Simulation summary

r2SCAN+rVV10//rev-vdW-DF2 run on dissociation of adsorbed Si₂H₆ into 2 adsorbed SiH₃ on Mo(110) at a Br precoverage of 3.6 nm⁻², 1.12 nm² cell (remark: not checked against measurements; it may split as it lands; an adsorbed state may be short-lived) finished: ΔrE for separately adsorbed species = -2.54 eV